Calculated properties

MS-PBEl predicts that Zr<sub>4</sub>PtAg(110) surface [P4/mmm] (9.4 Å thin film) has a work function of 3.59 eV. AM05 predicts that Fe substituting for Pd (next to 4 Pd, 3 Zn and 4 Zr) in Zr2Pd4ZnAl [P-3m1] (1 in 16) has a density of states within about 0.4 eV of the Fermi level of 0.595 states/eV per atom. HSE06 gives a neutral gallium-site vacancy (12-fold site) in SrZn<sub>3</sub>Ga<sub>9</sub> [P-1] (26-atom host supercell) (remark: doubtful: a label or description may not fit the structure that was computed) a density of states within about 0.4 eV of the Fermi level of 0.313 states/eV per atom. r2SCAN predicts that gold substituting for zinc (site 3 of 3) in Sr<sub>2</sub>Pd<sub>3</sub>CuZn<sub>4</sub> [P-4m2] (dopant: Au, 12.5%) has a lattice constant a of 4.378 Å, a lattice constant c of 10.31 Å, a mean distance from the doped site to its 5 nearest neighbours of 2.700 Å and a change in volume per atom of 1.604 %. r2SCAN+SOC gives the (11-20) surface of NiAs-type ScTe [P63/mmc] (10.1 Å film) (remark: doubtful: it includes the strain energy of another functional's geometry) a surface energy of 0.76 J/m2. vdW-DF2 predicts that PtCuAl(11-20) surface [P-3m1] (4.2 Å thin film) has a work function of 4.95 eV. PET-OMat-S+D3(BJ) (machine-learned potential) gives germanium substituting for boron in chalcopyrite CuBSe<sub>2</sub> [I-42d] (1/8 substitution) a substitution energy of 0.74 eV. WC gives Rh substituting for Ta in double perovskite Sr2AlTaO6 [Fm-3m] (1 in 4) (remark: doubtful: it includes the strain energy of another functional's geometry) a substitution energy of 9.33 eV. HSE06 gives ordered In<sub>0.4</sub>Al<sub>0.6</sub>P<sub>0.2</sub>As<sub>0.8</sub> [R3m] a computed widest gap near the Fermi level of 1.403 eV and a computed gap between filled and empty levels of 1.403 eV. r2SCAN predicts that As substituting for O in CdO [Fm-3m] (12.5% As) has a density of states within about 0.4 eV of the Fermi level of 0.280 states/eV per atom. PET-MAD-S 1.6 (machine-learned potential) gives Ba<sub>3</sub>Os<sub>2</sub>RuRh<sub>3</sub>P<sub>6</sub> [F222] a bulk modulus of 87 GPa. vdW-DF predicts that IrPt(100) surface [P4/nmm] (9.6 Å thin film) has a density of states within about 0.2 eV of the Fermi level of 1.472 states/eV per atom. HSE12s gives a neutral calcium-site vacancy in Ca<sub>2</sub>Ni<sub>4</sub>ZnP<sub>3</sub> [P-4m2] (30-atom host supercell) a density of states within about 0.4 eV of the Fermi level of 0.351 states/eV per atom. HSE06 predicts that the (100) surface of SrRhPdP2 [I-4m2] (8.3 Å film) has a work function of 3.72 eV. r2SCAN predicts that Y2Pt4Ge3Si [P-4m2] has a lattice constant a of 4.257 Å and a lattice constant c of 9.990 Å. PBEsol gives Zr<sub>6</sub>PdIn(100) surface [I4/mmm] (11.0 Å thin film) a work function of 3.89 eV.